First-principles data

Mg4GeSi in #166 / r2SCAN / mean electron effective mass 0.27 m_e
Mn2Ca2P2N in #12 / r2SCAN / largest spin moment within a sphere 2.78 μB